Simulation summary

When Nb2Mo3N5 in P-6m2 is calculated with PBEsol, the theoretical band gap is 0.0 eV. When SnGeSeTe in R3m, No. 160 is calculated with HSE06, the theoretical band gap is 0.6 eV. When theta-tantalum(III) nitride in P-6m2, No. 187 (biaxially strained by -3.6% in the (10-10) plane) is calculated with vdW-DF3-opt2, the theoretical band gap is 0.0 eV. Experimentally, unstrained TaN (ε, hexagonal, P-62m) has a band gap of 0 eV (a metal, no gap). We ran rev-vdW-DF2 on alpha-diarsenic tritelluride in C2/m, No. 12 (strained +3% in shear between [001] and [010]) and found that its theoretical band gap is 0.3 eV. Experiment gives unstrained As2Te3 (monoclinic, C2/m) a band gap of 1.0 eV (0 K).